* Zn$_{3}$Te$_{2}$Cl$_{2}$ (space group I2$_{1}$3): PBEsol+D3 heat of formation -0.62 eV atom⁻¹